First-principles data

When Hg$_2$InAs (P6$_3$/mmc) (at 2 gigapascals) is calculated with DFT (PBEsol), the average volume per atom is 23.7 Å3/atom.
When HfZrSi$_3$ (Cc) is calculated with DFT (PBE), the average volume per atom is 16.5 Å3/atom.
We ran WC on AgGaSeTe (Cm) (-2.4% [001] uniaxial strain) and found that its N(E) within ~0.2 eV of E$_F$ is 0.393 states/eV per atom and its Fermi-surface average of v$_F$ is 6.391 10⁵ m/s.
We ran rev-vdW-DF2 on TaVN$_2$ (P-6) and found that its average volume per atom is 10.3 Å3/atom.